Task: estimate the r²SCAN result for Sr2CaPBi (P4/mmm).
Answer: lattice constant a 5.761 Å, lattice constant c 5.429 Å, density 4.196 g/cm³ and mean distance to the nearest neighbour 3.029 Å